## HgZnAu2Zr4 (Cmmm)
SOGGA results
remark: doubtful: it includes the strain energy of another functional's geometry
energy of mixing from Zr2AuZn and Zr2AuHg in the I4/mmm structure: 6.795 meV/atom